Simulation summary

r2SCAN meta-GGA predicts that the (100) surface of α-WB (I41/amd) (4.7 Å film) has a mean nearest-neighbour (NN) spacing of 2.039 Å, a slab thickness d between the centres of the outermost atoms of 3.117 Å and a min. internuclear distance of 1.788 Å.

DFT (PBEsol) predicts that a (010) film of Zr2ZnAl (about 8 Å thick (on the ordered crystal's own axes), with Sn for the outermost Al) has a mean nearest-neighbour (NN) spacing of 2.693 Å, an out-of-plane distance between the outermost atoms of 6.873 Å and a nearest-neighbour separation between a substitutional atom and the host film of 2.673 Å.